Simulation summary

Zr4Co7Ge3Si3 (space group R3m, rhombohedral), neutral zirconium vacancy (13-fold site), 34-atom cell; HSE (remark: doubtful: the average over energy may be far from the value at the Fermi level itself, and can even change the other way); mean density of states in a window of roughly ±0.4 eV centred on EF 0.285 states/eV per atom
CaLaAl2Si2 (space group P-3m1, trigonal); GGA-PBEsol; mean density of states in a window of roughly ±0.4 eV centred on EF 0.442 states/eV per atom
Mo5Sb4 (space group I4/m, tetragonal), lead substitutional on antimony, 1 in 12; HSEsol; mean density of states in a window of roughly ±0.4 eV centred on EF 0.429 states/eV per atom
Cu2GeS3 (space group Imm2, orthorhombic), antimony substitutional on sulfur (next to 3 Cu and 1 Ge), 1 in 15; MS-PBEl; mean density of states in a window of roughly ±0.4 eV centred on EF 0.207 states/eV per atom